Simulation summary

With r²SCAN, we obtain for La2B8O15 (P2/c) a shear modulus of 124 GPa and a Young's modulus of 304 GPa.

With GGA-PBEsol, we obtain for Ta3V6WGe2 (P3m1) a shear modulus of 81 GPa and a Young's modulus of 215 GPa.

With r²SCAN, we obtain for BaZr2N3 (P-3m1, #164) a shear modulus of 115 GPa and a Young's modulus of 281 GPa.

With r²SCAN, we obtain for AlVO4 (P-1) a shear modulus of 60 GPa and a Young's modulus of 155 GPa.

With r2SCAN+U, we obtain for RbCrTiV2O8 (Cm, #8) a shear modulus of 64 GPa and a Young's modulus of 169 GPa.

Calculations on Ni2Al3Si (R3m, #160) with r²SCAN yield a shear modulus of 60 GPa and a Young's modulus of 158 GPa.

Calculations on manganese metasilicate clinopyroxene with r2SCAN+U yield a shear modulus of 48 GPa and a Young's modulus of 121 GPa.

Calculations on ReFe3Si4 (Im-3m, #229) with r²SCAN yield a shear modulus of 120 GPa and a Young's modulus of 314 GPa.

Calculations on Ba6Sn2NH (Fm-3m, #225) with r²SCAN yield a shear modulus of 23 GPa and a Young's modulus of 55 GPa.

Calculations on PdPtBe2 (P4/mmm, #123) with r²SCAN yield a shear modulus of 85 GPa and a Young's modulus of 223 GPa.

Calculations on B2 PdIn with r2SCAN+rVV10 yield a shear modulus of 38 GPa and a Young's modulus of 104 GPa.

Calculations on Ni2AlB2 (Cmmm, #65) with r²SCAN yield a shear modulus of 100 GPa and a Young's modulus of 258 GPa.